Computed values

We ran HSE06 hybrid DFT on NaEuP4O12 (P21/c) and found that its computed least direct gap is 3.60 eV.
When C<sub>12</sub>H<sub>7</sub>LaN<sub>2</sub>O<sub>7</sub> (No. 9) is calculated with HSE06 hybrid DFT, the computed least direct gap is 3.07 eV and the computed band gap with spin-orbit coupling is 3.07 eV.